DFT results

Formula; Symmetry; System; observed; Method; Remark; Heat of formation [eV/atom]
cubic Mg2SiO4; Fd-3m; -; formation enthalpy = -3.18 eV/atom (spinel, 298 K); LDA; -; -2.98
monoclinic TiSnS2Se2; C2/m; -; -; r²SCAN; doubtful: it includes the strain energy of another functional's geometry; -0.84
tetragonal perovskite SrZrO3; -; -; SrZrO3 (Pnma): formation enthalpy = -1767.3 kJ/mol (298 K); r²SCAN; -; -3.59
3R-NbSe2; -; sheet, 1 layer; -; MACE-MPA-0 (machine-learned potential); doubtful: it includes the strain energy of another functional's geometry; -0.85